Calculated properties

| compound | symmetry | theory | net spin moment [μB per atom] |
|---|---|---|---|
| spinel CuTi2S4 | - | PBEsol | 0.00 |
| Li5TiB4 | R-3m, no. 166 | r2SCAN | 0.00 |